At the r²SCAN+rVV10 level, MgCuRbS2 (space group #67) shows a number of electrons in occupied 4p states per Rb atom of 6.0, a VBM-referenced center of mass of the occupied Rb 4p partial DOS of -10.91 eV, a number of electrons in occupied 3d states per Cu atom of 9.7, a VBM-referenced center of mass of the occupied Cu 3d partial DOS of -1.46 eV, a number of electrons in occupied 3p states per S atom of 5.3 and a VBM-referenced center of mass of the occupied S 3p partial DOS of -2.56 eV. At the DFT (r2SCAN) level, the Mössbauer signal from 99Ru nuclei in Ru2MgB2 (space group #127) shows an isomer shift at Ru nuclei with respect to a metallic Ru absorber of -0.44 mm/s, a ruthenium nuclear quadrupole coupling e²Qq of 0.31 mm/s, a ruthenium electric field gradient (V_zz) of 3.96 ×10²¹ V/m² and an EFG asymmetry parameter η at the Ru site of 0.09.